* sapphire (Al2O3), Zr_Al–Ga_Al center, charge 0, spin 1/2, about C1 symmetry, nucleus: Al with 6 O at 1.82 to 1.98 Å, 3.64 Å from the atom with the most spin: DD-PBE0 on HSE06 geometries (remark: this charge is never the stable one; the isotropic part lacks core polarization) ²⁷Al isotropic hyperfine coupling constant 14.7 MHz, ²⁷Al dipolar hyperfine coupling b (A_∥ = a_iso + 2b) 0.89 MHz
* wurtzite AlN, Ca_Al–B_Al center, charge +1, spin 1, about C1 symmetry, nucleus: Al with 4 N at 1.84 to 1.92 Å, 1.88 Å from the atom with the most spin: DFT-HSE06 (remark: the isotropic part lacks core polarization) ²⁷Al isotropic hyperfine coupling constant -26.0 MHz, ²⁷Al dipolar hyperfine coupling b (A_∥ = a_iso + 2b) 1.08 MHz